amorphous As42Ge13Te25Se20 | r2SCAN+rVV10 (remark: a learned potential made the glass; this method failed its lab check; its conductivities tend to be low) | Allen–Feldman thermal conductivity κ_AF at room temperature 0.144 W/(m·K) | thermal diffusivity at room temperature 0.109 mm²/s
a-Si0.62Al0.26Li0.12O1.69 | r2SCAN+rVV10 (remark: a learned potential made the glass; this method failed its lab check; its conductivities tend to be low) | Allen–Feldman thermal conductivity κ_AF at room temperature 1.02 W/(m·K) | thermal diffusivity at room temperature 0.535 mm²/s
a-In0.59Hf0.3Sn0.11O1.705 | r2SCAN+rVV10 (remark: a learned potential made the glass; this method failed its lab check; its conductivities tend to be low) | Allen–Feldman thermal conductivity κ_AF at room temperature 0.798 W/(m·K) | thermal diffusivity at room temperature 0.321 mm²/s
a-Ti0.91Al0.09O1.955 | r2SCAN+rVV10 (remark: a learned potential made the glass; this method failed its lab check; its conductivities tend to be low) | Allen–Feldman thermal conductivity κ_AF at room temperature 1.27 W/(m·K) | thermal diffusivity at room temperature 0.470 mm²/s
amorphous Si53Al47 oxynitride with 7% N | r2SCAN+rVV10 (remark: a learned potential made the glass; this method failed its lab check; its conductivities tend to be low) | Allen–Feldman thermal conductivity κ_AF at room temperature 1.08 W/(m·K) | thermal diffusivity at room temperature 0.534 mm²/s
a-AlScOxNy (Al:Sc = 90:10, O:N = 73:27) | r2SCAN+rVV10 (remark: a learned potential made the glass; this method failed its lab check; its conductivities tend to be low) | Allen–Feldman thermal conductivity κ_AF at room temperature 1.49 W/(m·K) | thermal diffusivity at room temperature 0.609 mm²/s
a-In0.38Zn0.34Hf0.28O1.47 | r2SCAN+rVV10 (remark: a learned potential made the glass; this method failed its lab check; its conductivities tend to be low) | Allen–Feldman thermal conductivity κ_AF at room temperature 0.802 W/(m·K) | thermal diffusivity at room temperature 0.309 mm²/s
a-Sn0.54In0.46O1.77 | r2SCAN+rVV10 (remark: a learned potential made the glass; this method failed its lab check; its conductivities tend to be low) | Allen–Feldman thermal conductivity κ_AF at room temperature 0.803 W/(m·K) | thermal diffusivity at room temperature 0.326 mm²/s
glassy In2O3-Al2O3-Ga2O3-SnO2 (molar ratio 57.9:15:14:13.1) | r2SCAN+rVV10 (remark: a learned potential made the glass; this method failed its lab check; its conductivities tend to be low) | Allen–Feldman thermal conductivity κ_AF at room temperature 0.787 W/(m·K) | thermal diffusivity at room temperature 0.316 mm²/s
amorphous Si51Sr30Al19 oxynitride with 19% N | r2SCAN+rVV10 (remark: a learned potential made the glass; this method failed its lab check; its conductivities tend to be low) | Allen–Feldman thermal conductivity κ_AF at room temperature 0.731 W/(m·K) | thermal diffusivity at room temperature 0.376 mm²/s
a-SiMgOxNy (Si:Mg = 78:22, O:N = 22:78) | r2SCAN+rVV10 (remark: a learned potential made the glass; this method failed its lab check; its conductivities tend to be low) | Allen–Feldman thermal conductivity κ_AF at room temperature 1.29 W/(m·K) | thermal diffusivity at room temperature 0.598 mm²/s
a-Hf0.76Al0.12Zr0.12O1.94 | r2SCAN+rVV10 (remark: a learned potential made the glass; this method failed its lab check; its conductivities tend to be low) | Allen–Feldman thermal conductivity κ_AF at room temperature 0.879 W/(m·K) | thermal diffusivity at room temperature 0.340 mm²/s
a-Sb0.18Te0.52Se0.3 | r2SCAN+rVV10 (remark: a learned potential made the glass; this method failed its lab check; its conductivities tend to be low) | Allen–Feldman thermal conductivity κ_AF at room temperature 0.153 W/(m·K) | thermal diffusivity at room temperature 0.129 mm²/s
a-Hf0.57Ti0.23Mg0.2O1.8 | r2SCAN+rVV10 (remark: a learned potential made the glass; this method failed its lab check; its conductivities tend to be low) | Allen–Feldman thermal conductivity κ_AF at room temperature 0.869 W/(m·K) | thermal diffusivity at room temperature 0.336 mm²/s
a-H-C-B (40 at.% C and 11 at.% B, balance H, 1.324 g/cm3) | r2SCAN+rVV10 (remark: a learned potential made the glass; this method failed its lab check; its conductivities tend to be low) | Allen–Feldman thermal conductivity κ_AF at room temperature 0.563 W/(m·K) | thermal diffusivity at room temperature 0.331 mm²/s
a-Hf0.54Si0.36Al0.1O1.95 | r2SCAN+rVV10 (remark: a learned potential made the glass; this method failed its lab check; its conductivities tend to be low) | Allen–Feldman thermal conductivity κ_AF at room temperature 0.673 W/(m·K) | thermal diffusivity at room temperature 0.300 mm²/s